Computed values

Formula & Symmetry & Theory & Remark & E_f [eV per atom] \\
\hline
Os4Ga & I4/m & hybrid DFT (HSE06) & doubtful: it includes the strain energy of another functional's geometry & 0.2 \\